Calculated properties

(001)-oriented Nb2ScO6 surface [No. 14], top layer O, then Nb / DFT-r2SCAN / average surface stress (fxx + fyy)/2 (positive in tension): -1.3 N/m
(01-1)-oriented PtAgF6 surface [No. 2], top layer F, then F and 2 F / DFT-r2SCAN / average surface stress (fxx + fyy)/2 (positive in tension): 0.6 N/m
Ti6Mo2Zn [C2/m], (40-3) surface, ending in Ti6Mo2Zn over Ti6Mo2Zn / DFT-r2SCAN / average surface stress (fxx + fyy)/2 (positive in tension): 1.1 N/m
(01-12)-oriented Sn5Te6 surface [No. 166], top layer a half layer of Sn, then Sn, Te, Te, Te, Sn, Sn and Te / r2SCAN+rVV10 / average surface stress (fxx + fyy)/2 (positive in tension): 0.1 N/m
(021)-oriented monoclinic As2Se3 surface, top layer a half layer of Se, then 2 As (out of As3Se2), Se (out of AsSe), AsSe (out of As2Se), Se, Se, As, a half layer of Se and 2 Se / r2SCAN+rVV10 / average surface stress (fxx + fyy)/2 (positive in tension): 0.1 N/m
(01-1)-oriented K2CdCr2O8·2H2O surface [No. 2], top layer KH, then O / DFT-r2SCAN / average surface stress (fxx + fyy)/2 (positive in tension): 0.0 N/m
(210)-oriented CoVGe surface [No. 62], top layer Ge, then V / DFT-r2SCAN / average surface stress (fxx + fyy)/2 (positive in tension): 2.0 N/m
(010)-oriented Zn3SeS2 surface [No. 9], top layer Zn2SeS, then Zn2S2 / DFT-r2SCAN / average surface stress (fxx + fyy)/2 (positive in tension): 0.3 N/m